Formula; Symmetry; Theory; ⟨dNN⟩ (Cl site, 6-fold coordination) [Å]
Cl4InNa2Tl; P2/m, monoclinic; DFT (r2SCAN); 3.013